With PBEsol ΔSCF on r2SCAN geometries, we obtain for a defect pair of a C atom occupying a Si lattice site and the Li interstitial in low quartz (SiO₂) (charge +1, atom: C with 4 O at 1.37 to 1.43 Å, part of the defect) (remark: such values missed their lab check) a C 1s core-level binding energy shift relative to substitutional C on the Si site in charge state 0 of 1.13 eV.